Simulation summary

Crystal, Space group, Method, Remark, Heat of formation [eV per atom], lab value
A15 V3Ge, Pm-3n, r²SCAN, doubtful: it includes the strain energy of another functional's geometry, -0.38, "formation enthalpy = -141.2 kJ/mol (cubic, 298 K)"